Calculated properties

When a free-standing 1.38 nm thick (111) film of Al (space group Fm-3m) (6 atomic layers) is calculated with RPBE on rescaled r²SCAN geometries (remark: this method missed its lab check on elements' work functions), the electron work function is 3.97 eV.